According to r²SCAN, orthorhombic Ta$_2$NbC$_3$ (tantalum niobium carbide) (Immm) (remark: doubtful: it includes the strain energy of another functional's geometry) has a mixing energy relative to TaC and NbC in the Fm$\bar{3}$m structure of -4.640 meV/atom.
At the GGA-PBE level, TaNbC2 (P4/mmm) shows a mixing energy relative to TaC and NbC in the Fm$\bar{3}$m structure of -3.503 meV/atom.